DFT results

- Ga15NiSb16 [I-43m]: hybrid DFT (HSE06) calculated energy gap between occupied and unoccupied states 0.000 eV, maximum spin magnetic moment on a single atom 0.878 μB
- Ti4AlN3 [P63/mmc], point defect Pb_Al, 25% Pb: optPBE-vdW calculated energy gap between occupied and unoccupied states 0.000 eV
- ScAlO3 perovskite [Pnma], Ni substituting for Al, 1 in 8: DFT (r2SCAN) calculated energy gap between occupied and unoccupied states 0.797 eV
- MgO (magnesia), point defect Rh_Mg, 1 in 27: hybrid DFT (HSE06) calculated energy gap between occupied and unoccupied states 2.694 eV, net spin magnetization integrated over the cell 1 μB, maximum spin magnetic moment on a single atom 0.796 μB